Crystal & Symmetry & System & Theory & Remark & Result \\
\hline
CsNa2TaS4 & I-42m & - & mTASK & doubtful & hole mass (harmonic mean over directions) 2.284 m_e \\
zinc vanadium oxide (ZnVO3) & P-1 & - & r2SCAN & doubtful & hole mass (harmonic mean over directions) 5.843 m_e \\
MgMn2F6 & R-3 & (0001) surface, 5.1 Å film & HSE06 & - & calculated band gap 5.4 eV \\
LaSbP2 & Cm & - & PBEsol & - & bulk modulus 67 GPa \\